Calculations on the point defect As_Si (site 1 of 4) in TaTiSi4 (No. 5) (1-in-20 replacement) with GGA-PBEsol yield a substitution energy of 1.06 eV.